DFT results

[GGA-PBE] tetragonal Ag2BaSi2 [No. 139]: volume = 22.0 Å³ per atom
[GGA-PBE] rhombohedral Al4Cs6O9 [No. 166]: D_calc = 4.60 g cm⁻³, ΔE vs. competing phases = 14 meV per atom, cohesive energy = 4.68 eV atom⁻¹
[our DFT code (PBE)] Al2Ga2AsSb3 grown cation-first on Ga3InP2As2 that is strained by +1% (remark: positive if it keeps its carrier in the second material): VBO = -0.661 eV, conduction band discontinuity = -0.0643 eV
[r²SCAN] NiRhIr2 [P4/nmm]: ΔEf = 0.00 eV atom⁻¹
[r²SCAN] tetragonal AlIrLa [No. 129]: volume = 21.8 Å³ per atom
[VASP (PBEsol with hybrid band edges)] AlN, doped with 10^16.5 cm⁻³ Mg, grown at 650 °C with anion share 1 and 10^0 bar of hydrogen, annealed at 650 °C (remark: hydrogen from H2 or its compound with the anion, whichever gives it the lower chemical potential): acceptor level above the valence band maximum = 1.22 eV
[VASP (mBJ)] layer of lonsdaleite-structure carbon of thickness 20 µm containing 4×10¹⁵ dopant atoms per cm³ (remark: an upper limit): log10 of the tunneling current density at breakdown = -20 A/cm²
[r²SCAN+rVV10] trigonal BaGe2H [No. 156]: ΔEf = -0.43 eV atom⁻¹